Calculated properties

formula; case; method; remark; quadrupole coupling C_Q of ¹⁷O [MHz]
amorphous InGaZnO4 of low density (5.53 g/cm³); "O atom (bonded to 2 In and 1 Ga; 3.34 Å from the defect) at an O vacancy (charge 0; the missing O was bonded to 1 In and 2 Ga; nearest metals Ga at 1.6 Å, In at 1.7 Å, Ga at 2.5 Å, Zn at 3.0 Å and Ga at 3.5 Å)"; HSE06 on r²SCAN geometries; "such values missed their lab check; a learned potential made the glass"; 4.86